{"formula": "Ir2 Mg1 Nb2", "sg": "P4/mbm, tetragonal", "case": "hafnium on the niobium site (Hf_Nb), 1/12 substitution", "xc": "DFT (r2SCAN)", "D(E) averaged from about 0.4 eV below to about 0.4 eV above EF [states/eV per atom]": 0.566}
{"formula": "Au1 Ru2 Sc3", "sg": "P4/mmm, tetragonal", "case": "neutral scandium vacancy (V_Sc) (13-fold site), 24-atom host supercell", "xc": "HSE12s", "D(E) averaged from about 0.4 eV below to about 0.4 eV above EF [states/eV per atom]": 0.381}
{"formula": "Pt2 Sc1 Zn1", "sg": "I4/mmm, tetragonal", "case": "neutral platinum-on-zinc antisite defect (Pt_Zn), 32-atom host supercell", "xc": "r2SCAN+rVV10", "D(E) averaged from about 0.4 eV below to about 0.4 eV above EF [states/eV per atom]": 0.277}
{"formula": "TiMoSe3Te", "sg": "P3m1", "case": "S substituting for Se (site 2 of 3), 1 in 12", "xc": "hybrid DFT (HSE06)", "D(E) averaged from about 0.4 eV below to about 0.4 eV above EF [states/eV per atom]": 0.218}
{"formula": "Ag1 Au1 Sn1", "sg": "F-43m, cubic", "case": "neutral gold vacancy (V_Au), 24-atom host supercell", "xc": "LDA+SOC", "D(E) averaged from about 0.4 eV below to about 0.4 eV above EF [states/eV per atom]": 0.399}
{"formula": "β1-Cu3Al", "sg": "Fm-3m", "case": "Ag substituting for Al, 1 in 8", "xc": "r2SCAN+SOC", "D(E) averaged from about 0.4 eV below to about 0.4 eV above EF [states/eV per atom]": 0.261}
{"formula": "Al4 Pd1 Si1", "sg": "R-3m, rhombohedral", "case": "germanium on the aluminum site (Ge_Al) (4-fold site), 1/16 substitution", "xc": "N12", "D(E) averaged from about 0.4 eV below to about 0.4 eV above EF [states/eV per atom]": 0.318}
{"formula": "Ti2RuNi2Al5", "sg": "P4/mmm", "case": "Cd substituting for Al (13-fold site), 1 in 20", "xc": "DFT (PBEsol)", "D(E) averaged from about 0.4 eV below to about 0.4 eV above EF [states/eV per atom]": 0.637}
{"formula": "Al1 Co1 Ga4", "sg": "I4/mcm, tetragonal", "case": "lead on the aluminum site (Pb_Al), 1/4 substitution", "xc": "DFT (r2SCAN)", "D(E) averaged from about 0.4 eV below to about 0.4 eV above EF [states/eV per atom]": 0.328}
{"formula": "N2 Ta1 Y1", "sg": "R-3m, rhombohedral", "case": "sulfur on the nitrogen site (S_N), 1/14 substitution", "xc": "hybrid DFT (HSE06)", "D(E) averaged from about 0.4 eV below to about 0.4 eV above EF [states/eV per atom]": 0.256}
{"formula": "B2 U1", "sg": "P6/mmm, hexagonal", "case": "neutral boron vacancy (V_B), 36-atom host supercell", "xc": "DFT (PBEsol)", "D(E) averaged from about 0.4 eV below to about 0.4 eV above EF [states/eV per atom]": 1.077}
{"formula": "Au4 In1", "sg": "C2/m, monoclinic", "case": "neutral gold-on-indium antisite defect (Au_In), 30-atom host supercell", "xc": "DFT (r2SCAN)", "D(E) averaged from about 0.4 eV below to about 0.4 eV above EF [states/eV per atom]": 0.300}